DFT results

1. reaction Ru(EtCp)(dmpd)* → Ru(cyclo[C(CH2CH3)CCHCHCH])(dmpd)* + H* on Ru(10-15) precovered with 5.9 CO per nm², 1.69 nm² cell, dmpd: 2,4-dimethylpentadienyl: optB88-vdW//rev-vdW-DF2 (remark: the same calculation in rev-vdW-DF2 missed its lab check on clean surfaces' barriers; the barrier may be too high, as the path starts above the reactants' lowest state; any barrier to entering the layer is left out) E$_{TS}$ relative to the gas-phase reactant -1.97 eV
2. reaction Ir(MeCp)(cod)* → Ir(cod)* + (MeCp)* on Ir(111) precovered with 5.0 O per nm², 1.61 nm² cell, cod: 1,5-cyclooctadiene: optB88-vdW//rev-vdW-DF2 (remark: the same calculation in rev-vdW-DF2 missed its lab check on clean surfaces' barriers; the barrier may be too high, as the path starts above the reactants' lowest state; any barrier to entering the layer is left out; the saddle is mainly another motion than the bond's breaking) E$_{TS}$ relative to the gas-phase reactant -0.51 eV